Computed values

Formula & Space group & Method & Result \\
\hline
SrSeO$_{4}$ (strontium selenate) & I4$_{1}$/a & r2SCAN & mean atoms-in-molecules (AIM) basin volume for Sr 16.6 Å^3; mean atoms-in-molecules (AIM) basin volume for Se 7.5 Å^3; mean atoms-in-molecules (AIM) basin volume for O 14.8 Å^3 \\
Ca$_{8}$Mg$_{2}$Cu & C2/m & r2SCAN & mean atoms-in-molecules (AIM) basin volume for Ca 21.4 Å^3; mean atoms-in-molecules (AIM) basin volume for Mg 73.1 Å^3; mean atoms-in-molecules (AIM) basin volume for Cu 64.4 Å^3 \\
Zr3AgO & Pm-3m & r2SCAN & mean atoms-in-molecules (AIM) basin volume for Zr 17.1 Å^3; mean atoms-in-molecules (AIM) basin volume for Ag 26.7 Å^3; mean atoms-in-molecules (AIM) basin volume for O 10.1 Å^3 \\
Na4U3NpN8 & R-3m & r2SCAN & mean atoms-in-molecules (AIM) basin volume for Na 9.1 Å^3; mean atoms-in-molecules (AIM) basin volume for U 16.7 Å^3; mean atoms-in-molecules (AIM) basin volume for Np 17.8 Å^3; mean atoms-in-molecules (AIM) basin volume for N 17.0 Å^3 \\
Ba$_{8}$Si$_{6}$Bi & Pbcn & r2SCAN & mean atoms-in-molecules (AIM) basin volume for Ba 32.2 Å^3; mean atoms-in-molecules (AIM) basin volume for Si 33.8 Å^3; mean atoms-in-molecules (AIM) basin volume for Bi 64.3 Å^3 \\
LiTlUTe$_{3}$ & Cmcm & r2SCAN+rVV10 & mean atoms-in-molecules (AIM) basin volume for Li 3.8 Å^3; mean atoms-in-molecules (AIM) basin volume for Tl 32.1 Å^3; mean atoms-in-molecules (AIM) basin volume for U 23.0 Å^3; mean atoms-in-molecules (AIM) basin volume for Te 44.4 Å^3 \\
Rb$_{3}$UNp$_{2}$Se$_{6}$ & C2/m & r2SCAN+rVV10 & mean atoms-in-molecules (AIM) basin volume for Rb 28.6 Å^3; mean atoms-in-molecules (AIM) basin volume for U 22.9 Å^3; mean atoms-in-molecules (AIM) basin volume for Np 22.6 Å^3; mean atoms-in-molecules (AIM) basin volume for Se 38.3 Å^3 \\
ScNiRhPd & Pmmm & r2SCAN & mean atoms-in-molecules (AIM) basin volume for Sc 9.4 Å^3; mean atoms-in-molecules (AIM) basin volume for Ni 12.9 Å^3; mean atoms-in-molecules (AIM) basin volume for Rh 17.8 Å^3; mean atoms-in-molecules (AIM) basin volume for Pd 17.4 Å^3 \\
LaNi$_{4}$Zn & P$\bar{6}$m2 & r2SCAN & mean atoms-in-molecules (AIM) basin volume for La 19.9 Å^3; mean atoms-in-molecules (AIM) basin volume for Ni 13.7 Å^3; mean atoms-in-molecules (AIM) basin volume for Zn 12.6 Å^3 \\
Pd8AgSn2 & Immm & r2SCAN & mean atoms-in-molecules (AIM) basin volume for Pd 17.0 Å^3; mean atoms-in-molecules (AIM) basin volume for Ag 15.4 Å^3; mean atoms-in-molecules (AIM) basin volume for Sn 15.3 Å^3 \\
Ti2MnIr2AuGa2 & Pmm2 & r2SCAN & mean atoms-in-molecules (AIM) basin volume for Ti 9.5 Å^3; mean atoms-in-molecules (AIM) basin volume for Mn 12.3 Å^3; mean atoms-in-molecules (AIM) basin volume for Ir 20.9 Å^3; mean atoms-in-molecules (AIM) basin volume for Au 19.1 Å^3; mean atoms-in-molecules (AIM) basin volume for Ga 13.0 Å^3 \\
Ca$_{2}$Cu$_{2}$Si & C2/c & r2SCAN & mean atoms-in-molecules (AIM) basin volume for Ca 14.3 Å^3; mean atoms-in-molecules (AIM) basin volume for Cu 20.8 Å^3; mean atoms-in-molecules (AIM) basin volume for Si 27.4 Å^3 \\
Cu3AgAu4 & Pmma & r2SCAN & mean atoms-in-molecules (AIM) basin volume for Cu 11.5 Å^3; mean atoms-in-molecules (AIM) basin volume for Ag 14.6 Å^3; mean atoms-in-molecules (AIM) basin volume for Au 18.4 Å^3 \\
MgPt$_{2}$Al$_{5}$ & Immm & r2SCAN & mean atoms-in-molecules (AIM) basin volume for Mg 7.2 Å^3; mean atoms-in-molecules (AIM) basin volume for Pt 39.2 Å^3; mean atoms-in-molecules (AIM) basin volume for Al 10.3 Å^3 \\
Sc$_{3}$Ru$_{2}$Si$_{4}$ & C2/m & r2SCAN & mean atoms-in-molecules (AIM) basin volume for Sc 11.0 Å^3; mean atoms-in-molecules (AIM) basin volume for Ru 21.3 Å^3; mean atoms-in-molecules (AIM) basin volume for Si 18.2 Å^3 \\
Rb$_{3}$TaPo$_{2}$S$_{2}$ & Fmm2 & r2SCAN+rVV10 & mean atoms-in-molecules (AIM) basin volume for Rb 30.8 Å^3; mean atoms-in-molecules (AIM) basin volume for Ta 17.6 Å^3; mean atoms-in-molecules (AIM) basin volume for Po 59.0 Å^3; mean atoms-in-molecules (AIM) basin volume for S 41.5 Å^3 \\
K$_{2}$Sr$_{2}$PuO$_{6}$ & C2/m & r2SCAN+U & mean atoms-in-molecules (AIM) basin volume for K 21.1 Å^3; mean atoms-in-molecules (AIM) basin volume for Sr 17.6 Å^3; mean atoms-in-molecules (AIM) basin volume for Pu 14.2 Å^3; mean atoms-in-molecules (AIM) basin volume for O 17.9 Å^3 \\
Mg$_{3}$In$_{2}$Al & Cmmm & r2SCAN & mean atoms-in-molecules (AIM) basin volume for Mg 7.7 Å^3; mean atoms-in-molecules (AIM) basin volume for In 37.0 Å^3; mean atoms-in-molecules (AIM) basin volume for Al 31.2 Å^3 \\
Y$_{2}$Pt & Pnma & r2SCAN & mean atoms-in-molecules (AIM) basin volume for Y 17.7 Å^3; mean atoms-in-molecules (AIM) basin volume for Pt 40.1 Å^3 \\
Ni$_{3}$AuZn$_{2}$ & P4/mmm & r2SCAN & mean atoms-in-molecules (AIM) basin volume for Ni 11.5 Å^3; mean atoms-in-molecules (AIM) basin volume for Au 17.2 Å^3; mean atoms-in-molecules (AIM) basin volume for Zn 11.1 Å^3 \\
LaNi2Rh & R-3m & r2SCAN & mean atoms-in-molecules (AIM) basin volume for La 19.4 Å^3; mean atoms-in-molecules (AIM) basin volume for Ni 13.8 Å^3; mean atoms-in-molecules (AIM) basin volume for Rh 17.4 Å^3 \\
Ca$_{5}$Zn$_{2}$Sn$_{5}$ & Immm & r2SCAN & mean atoms-in-molecules (AIM) basin volume for Ca 15.6 Å^3; mean atoms-in-molecules (AIM) basin volume for Zn 21.6 Å^3; mean atoms-in-molecules (AIM) basin volume for Sn 39.9 Å^3 \\
Zr$_{4}$MnBi$_{2}$ & I4/mcm & r2SCAN & mean atoms-in-molecules (AIM) basin volume for Zr 17.8 Å^3; mean atoms-in-molecules (AIM) basin volume for Mn 19.8 Å^3; mean atoms-in-molecules (AIM) basin volume for Bi 38.2 Å^3 \\
La$_{2}$PtSn & Amm2 & r2SCAN & mean atoms-in-molecules (AIM) basin volume for La 24.4 Å^3; mean atoms-in-molecules (AIM) basin volume for Pt 33.2 Å^3; mean atoms-in-molecules (AIM) basin volume for Sn 33.8 Å^3 \\